Simulation summary

## HfOZr$_3$ [R$\bar{3}$m], S atom occupying an O lattice site, 1 in 7
r2SCAN results
a-axis length: 6.478 angstrom
lattice constant c: 7.933 angstrom
average bond length at the dopant site (6 nearest neighbors): 2.460 angstrom
atomic volume change ΔΩ/Ω$_0$: 2.987 %

## CoCu$_3$Ni, (11$\bar{2}$0)-oriented film, about 7 Å thick
PBEsol results
vacuum work function: 4.50 eV